Calculated properties

triclinic TaNb$_2$Ru$_3$Ni$_3$Cu$_3$ (P$\bar{1}$) | DFT-HSE06 | formation energy -0.19 eV/atom
hexagonal Ti$_4$Al$_3$ (P6/mmm), strained +4.5% in shear between [1$\bar{1}$00] and [0001] | DFT-PBEsol | density of states within about 0.2 eV of the Fermi level 0.608 states/eV per atom | energy relative to the unstrained cell 9.204 meV/atom | shear stress 4.070 GPa
rhombohedral Ta$_2$WB$_6$ (R$\bar{3}$m) | PET-OMAD-S (machine-learned potential) | shear modulus (Hill average) 170.1 GPa | Young's modulus (Hill average) 423.4 GPa | highest zone-centre vibration of the computed cell 837.8 cm⁻¹ | Poisson's ratio (Hill average) 0.244 | longitudinal speed of sound in a polycrystal 6.309 km/s | transverse speed of sound in a polycrystal 3.668 km/s
orthorhombic BaSnZnSb$_2$ (Cmc2$_1$), at 3 GPa | DFT-r2SCAN | density of states within about 0.2 eV of the Fermi level 0.114 states/eV per atom
tetragonal Ti$_2$MoSn (P4/mmm) | PET-OMat-S (machine-learned potential) (remark: without LO-TO splitting) | highest zone-center phonon frequency 270 cm-1
LaBiAl2O6 (Imm2), +1.5% uniaxial strain along [100] | DFT-HSE06 | lowest optical phonon at the zone centre (negative if imaginary) 38.36 cm⁻¹
orthorhombic copper stannate (CuSnO$_3$) (Pnma) | DFT-HSE06 (remark: doubtful) | calculated band gap 2.71 eV
monoclinic Zr$_2$AlSi$_2$ (C2/c) | PET-OMat-S (machine-learned potential) | shear modulus (Hill average) 69.83 GPa | Young's modulus (Hill average) 176.7 GPa | Poisson's ratio (Hill average) 0.265 | longitudinal speed of sound in a polycrystal 6.528 km/s | transverse speed of sound in a polycrystal 3.689 km/s | elastic Debye temperature 473.3 K
tetragonal Tl$_4$H$_3$F (I4/mmm) | WC | density of states within about 0.2 eV of the Fermi level 0.186 states/eV per atom
orthorhombic W$_2$Ru$_3$Al$_3$ (Amm2) | r2SCAN+SOC | calculated band gap 0.00 eV
monoclinic LaNbS$_4$ (P2/c) | DFT-r2SCAN | mean distance from the S site to its first shell of neighbours 2.418 Å
SrGaScS4 (P4/nbm) | DFT-PBEsol (remark: doubtful) | hole mass (harmonic mean over directions) 1.533 m_e
SrSn3Se4 (Pm-3m) | DFT-PBEsol | volume 27.2 Å³/atom
orthorhombic manganese(II) oxide (MnO) (Cmc2$_1$), (001) plane strained biaxially by -2% | r2SCAN0 | calculated band gap 3.05 eV; vs experiment: unstrained MnO (Fm-3m): band gap 3.6 eV (298 K)
orthorhombic La$_4$RuZn (Cmmm) | HSEsol | density of states within about 0.2 eV of the Fermi level 1.199 states/eV per atom
orthorhombic CuAl$_5$ (Pmmm) | DFT-r2SCAN | density of states within about 0.2 eV of the Fermi level 0.332 states/eV per atom | Drude plasma energy (mean over directions) 9.959 eV | resistivity times mean free path, ρλ (mean over directions) 6.438 10⁻¹⁶ Ω m²
AgPN2 (I-42d), at 12 GPa | DFT-PBEsol | static dielectric constant 10.8
half-Heusler titanium cobalt antimonide (F$\bar{4}$3m) | WC | mean electron effective mass 2.06 m_e
La3Ga2 (I4/mmm), +3% biaxial strain in the (001) plane | HSEsol (remark: without LO-TO splitting) | highest zone-center phonon frequency 124 cm-1
monoclinic ordered Rb$_{0.5}$Cs$_{0.5}$AgAuP (C2) | DFT-HSE06 | calculated band gap 1.52 eV
trigonal ordered In$_{0.5}$Ga$_{0.5}$S$_{0.5}$Se$_{0.5}$ (P3m1) | PBEsol+D3(BJ) | calculated smallest direct gap 0.513 eV
tetragonal LiLa$_2$AuO$_2$Se$_2$ (P$\bar{4}$m2) | DFT-r2SCAN | formation energy -2.40 eV/atom
monoclinic PtAu$_3$ (C2/m), (001) plane strained biaxially by -2.4% | SG4 | density of states within about 0.2 eV of the Fermi level 0.380 states/eV per atom | mean Fermi velocity 8.169 10⁵ m/s | energy relative to the unstrained cell 7.808 meV/atom | mean in-plane stress, positive in tension -3.427 GPa
rhombohedral MgHg$_6$Te$_7$ (R3m), +0.8% uniaxial deformation along [0001] | HISS | calculated band gap 0.47 eV
layered lithium cobalt oxide (R$\bar{3}$m), +1.2% uniaxial deformation along [1$\bar{1}$00] | DFT-PBEsol | energy relative to the unstrained cell 1.122 meV/atom | uniaxial stress, positive in tension 3.792 GPa
monoclinic ordered Mg$_{0.25}$Cd$_{0.25}$Zn$_{0.5}$S (Cm), (001) biaxial strain, ε$_∥$ = +2.4%, ε$_⊥$ = 0 | DFT-HSE06 | calculated smallest direct gap 2.915 eV
GeO (Imm2), at 2 GPa | DFT (LDA) (remark: without LO-TO splitting) | highest zone-center phonon frequency 578 cm-1
TiSiC2 (P-4m2), -1% uniaxial strain along [110] | DFT (LDA) | energy relative to the unstrained cell 0.315 meV/atom | uniaxial stress, positive in tension -0.722 GPa
monoclinic Na$_3$Tl$_2$InO$_6$ (C2/m) | MACE-MPA-0 (machine-learned potential) | volume 13.7 Å³/atom
trigonal CaMn$_2$P$_2$ (P$\bar{3}$m1), +0.75% uniaxial deformation along [0001] | TPSS (remark: doubtful) | volume 16.9 Å³/atom
tetragonal Hf$_2$N$_2$S (I4/mmm) | DD-r2SCANH | calculated band gap 3.09 eV
orthorhombic Zn$_7$S$_6$Te (Imm2) | DFT-r2SCAN | mean electron effective mass 0.18 m_e